hexagonal Ge1 Se1 (P63/mmc) by r²SCAN => electronic density of states near the Fermi level (within about 0.2 eV) 0.126 states/eV per atom